F-for-S substitution in suspended single-layer GeS with puckered (phosphorene-like) structure by HSE06 hybrid DFT (remark: such values missed their lab check) => transition level ε(+1/0) measured from the VBM 1.09 eV, transition level ε(+1/0) measured down from the CBM 1.37 eV, vacuum-aligned ε(+1/0) -4.51 eV
4H-SiC in P63mc, Be on Si's site next to interstitial O, in its lowest form at each charge by HSE06 hybrid DFT (remark: its two charges lie on unlike sites or axes; not checked against measurements) => transition level ε(0/-1) measured from the VBM 1.41 eV, linear pressure coefficient of ε(0/-1) − E_VBM 22 meV/GPa, pressure derivative of the (0/-1) level depth below the conduction-band minimum -20 meV/GPa
ordered Ga0.875Al0.125As in F-43m, #216, Si-on-As substitution (Si(As)), ordered alloy, 16e, Ga×4 at 2.46 Å on average by r2SCAN with HSE06 band edges + a hydrogenic model with r2SCAN's band mass (remark: spin-orbit coupling matters here, and is left out; this method missed its lab check) => transition level ε(0/-1) measured from the VBM 0.04 eV, transition level ε(0/-1) measured down from the CBM 1.45 eV
InAl3As4 in P-43m, Sr on In's site, an ordered alloy by DD-RSH-CAM (remark: this method missed its lab check) => transition level ε(+1/0) measured from the VBM 0.18 eV, transition level ε(+1/0) measured down from the CBM 2.08 eV, transition level ε(0/-1) measured from the VBM 0.59 eV, transition level ε(0/-1) measured down from the CBM 1.67 eV